DFT results

GGA-PBE run on Pt3Ni5Ge2Si2 [P3m1] finished: calculated band gap = 0.00 eV
r²SCAN run on HfCoPtSi2 [Cmme] finished: energy of formation = -0.76 eV/atom